WC run on DyOF [R3̄m] finished: DOS within ~0.2 eV of EF = 4.481 states/eV per atom, spin polarization near the Fermi level = -100 %, largest atomic spin magnetic moment = 4.890 μB
PET-MAD-S 1.6 (machine-learned potential) run on Li2RaGeSe4 [I-42m], (100) surface, 10.5 Å film finished: surface energy σ = 0.43 J/m²